PET-OMAD-S (machine-learned potential) run on AlGa3N4 (Pmc21, No. 26), uniaxial strain ∥ [100]: +3% finished: E_strain = 8.232 meV/atom, uniaxial stress σ (positive in tension) = 7.829 GPa